{"compound": "CuZn2", "space_group": "#129", "method": "HISS", "density of states within about 0.2 eV of the Fermi level [states/eV per atom]": 0.166}
{"compound": "Al3RhRu2", "space_group": "#65", "method": "DFT-PBEsol", "density of states within about 0.2 eV of the Fermi level [states/eV per atom]": 0.661}
{"compound": "Li2CrO2", "space_group": "P-3m1", "method": "DFT-r2SCAN", "remark": "not the ground state", "density of states within about 0.2 eV of the Fermi level [states/eV per atom]": 0.215, "spin polarisation near the Fermi level [%]": 62.47, "largest spin moment on one atom [μB]": 2.605}
{"compound": "CSi5", "space_group": "#119", "system": "(001) in-plane biaxial strain of +1.5%", "method": "GFN1-xTB (tight binding)", "density of states within about 0.2 eV of the Fermi level [states/eV per atom]": 0.051, "energy relative to the unstrained cell [meV/atom]": 4.204, "mean in-plane stress, positive in tension [GPa]": 2.572}
{"compound": "BMn2", "space_group": "#140", "system": "(100) in-plane biaxial strain of -1%", "method": "DFT-HSE06", "density of states within about 0.2 eV of the Fermi level [states/eV per atom]": 0.435, "energy relative to the unstrained cell [meV/atom]": 3.314, "mean in-plane stress, positive in tension [GPa]": -6.549}
{"compound": "Fe2Ga3", "space_group": "P-3m1", "method": "PBEsol+SOC", "density of states within about 0.2 eV of the Fermi level [states/eV per atom]": 0.578, "largest spin moment on one atom [μB]": 2.031, "largest orbital moment on one atom, in size [μB]": 0.068}
{"compound": "AuSb", "space_group": "#139", "method": "DFT-PBEsol", "density of states within about 0.2 eV of the Fermi level [states/eV per atom]": 0.501, "mean Fermi velocity [10⁵ m/s]": 10.88, "Drude plasma energy (mean over directions) [eV]": 9.420, "Drude plasma energy (in the basal plane) [eV]": 9.225, "Drude plasma energy (along c) [eV]": 9.799, "resistivity times mean free path, ρλ (mean over directions) [10⁻¹⁶ Ω m²]": 7.087}
{"compound": "ordered Y2In0.5Al0.5", "space_group": "#187", "method": "r2SCAN+SOC", "density of states within about 0.2 eV of the Fermi level [states/eV per atom]": 1.232}
{"compound": "ordered NbTiGe0.5Si0.5", "space_group": "#99", "method": "optB86b-vdW", "density of states within about 0.2 eV of the Fermi level [states/eV per atom]": 0.646}
{"compound": "In2NiZr3", "space_group": "#164", "method": "DFT-r2SCAN", "density of states within about 0.2 eV of the Fermi level [states/eV per atom]": 0.983, "spin polarisation near the Fermi level [%]": -20.55, "largest spin moment on one atom [μB]": 0.332}
{"compound": "InGa3AsSb3", "space_group": "Cm", "system": "at 6 GPa", "method": "TASK", "density of states within about 0.2 eV of the Fermi level [states/eV per atom]": 0.304}
{"compound": "CrO4Pb2", "space_group": "#139", "system": "lattice parameters set to Ba2CrO4 values", "method": "DFT (LDA)", "density of states within about 0.2 eV of the Fermi level [states/eV per atom]": 0.435, "spin polarisation near the Fermi level [%]": 99.27, "largest spin moment on one atom [μB]": 1.834}